First-principles data

monoclinic HfO$_{2}$ (space group P2$_{1}$/c), Vac$_{Hf}$-Vac$_{O}$ associate; HSE06 (remark: v_Hf–v_O(-4) may not be converged); (3-/4-) thermodynamic transition level above the valence band edge 5.63 eV; (3-/4-) thermodynamic transition level below the conduction band edge 0.06 eV